First-principles data

At the WC level, Ge2S2Sc2Te3 (space group Cm) (at 6 GPa) shows a volume of 23 Å³/atom. At the GGA-PBEsol level, ordered Cd0.8Mg0.2Se0.4Te0.6 (space group Imm2) shows a hole mass (harmonic mean over directions) of 0.203 m_e. According to GGA-PBE, A15 Mo3Si (space group Pm-3n) (-2% biaxial strain in the (110) plane) (remark: doubtful) has a density of states within about 0.2 eV of the Fermi level of 0.420 states/eV per atom. At the r²SCAN level, Ga2NP (space group P-6m2) (remark: doubtful) shows a density of states within about 0.2 eV of the Fermi level of 0.035 states/eV per atom. According to r²SCAN, SbTeTh (space group P4/nmm) (+2% biaxial strain in the (100) plane) has a volume of 31 Å³/atom. According to MACE-MPA-0 (machine-learned potential), ordered Hf0.25Zr0.75O2 (space group Pmmm) has a volume of 13 Å³/atom. At the LDA level, LiNa5Se6 (space group Amm2) (remark: doubtful) shows a formation energy of -0.9 eV/atom. According to GGA-PBEsol, Al2Y (space group Fd-3m) (on the lattice of LuAl2) (remark: without LO-TO splitting) has a highest zone-center phonon frequency of 433 cm-1. At the PW91 level, Cd2O4SnZn (space group P3m1) shows a density of states within about 0.2 eV of the Fermi level of 0.088 states/eV per atom. According to PET-OMat-S (machine-learned potential), MnFeAlAs (space group P21) (+2% uniaxial strain along [100]) has a volume of 13 Å³/atom. According to r²SCAN, InGa2N3 (space group P3m1) has a volume of 13 Å³/atom. According to SCAN, Si2TaZr (space group R-3m) has a volume of 18 Å³/atom.